KRh₂P₂ (I4/mmm), element: Rh / r2SCAN / mean screening shift of Rh 3d5/2: 0.29 eV
RhCd (Pm-3m), element: Rh / r2SCAN / mean screening shift of Rh 3d5/2: 0.15 eV